First-principles data

GeRh6Sb3Sr (space group P-6m2)
functional: r2SCAN
formation energy per atom: -0.62 eV atom⁻¹